DFT results

| formula | symmetry | functional | formation enthalpy [eV/atom] |
|---|---|---|---|
| SrCdBi2 | I4/mmm, #139 | DFT-r2SCAN | -0.58 |
| CsGdCdTe3 | Cmcm, #63 | r²SCAN+rVV10 | -1.29 |
| Na6Ag7 | R-3m, #166 | optB88-vdW | -0.10 |
| CdIn2SiAs4 | I-42m | r²SCAN+rVV10 | -0.27 |
| NaGd4S5 | R-3m | DFT-r2SCAN | -2.19 |
| CuZn3InS5 | P1, #1 | DFT-r2SCAN | -0.84 |
| Y3FeO6 | Cmc21 | r²SCAN+U | -3.40 |
| Cs2TiO3 | Cmcm | r²SCAN+rVV10 | -2.68 |